DFT results

We ran GFN1-xTB (tight binding) on Al2B6N5P3 (P3m1) ((0001) biaxial strain, ε_∥ = -4.5%, ε_⊥ = 0) and found that its strain energy is 58.13 meV atom⁻¹ and its mean biaxial stress (tension positive) is -23.00 GPa.
When MgZn2O3 (P3m1) (ε_biax = +1.5% in the (0001) plane) is calculated with DFT-PBEsol, the strain energy is 3.457 meV atom⁻¹ and the mean biaxial stress (tension positive) is 3.678 GPa.
When W3MoS4O4 (Pm) (-3% uniaxial strain along [100]) is calculated with optB88-vdW, the strain energy is 13.60 meV atom⁻¹ and the uniaxial stress σ (positive in tension) is -9.826 GPa.
We ran PET-OMat-S (machine-learned potential) on Ga2SiS (I-42d) (-1% uniaxial strain along [100]) and found that its strain energy is 0.458 meV atom⁻¹ and its uniaxial stress σ (positive in tension) is -0.659 GPa.
We ran MACE-MPA-0 (machine-learned potential) on ordered Cd0.2Zn0.8O (R3m) ((0001) biaxial strain, ε_∥ = +3%, ε_⊥ = 0) and found that its strain energy is 17.97 meV atom⁻¹ and its mean biaxial stress (tension positive) is 6.837 GPa.
When Li3Ti3Ir3SnSi2 (Imm2) (ε_biax = +2.25% in the (100) plane) is calculated with DFT-PBEsol, the strain energy is 14.26 meV atom⁻¹ and the mean biaxial stress (tension positive) is 7.050 GPa.
When MgSe (R3m) (+2% uniaxial strain along [1-100]) is calculated with PBEsol+D3(BJ), the strain energy is 1.283 meV atom⁻¹ and the uniaxial stress σ (positive in tension) is 0.807 GPa.
When Ag2CdGeS4 (I-42m) (uniaxial strain ∥ [100]: -1%) is calculated with DFT-PBEsol, the strain energy is 0.206 meV atom⁻¹ and the uniaxial stress σ (positive in tension) is -0.293 GPa.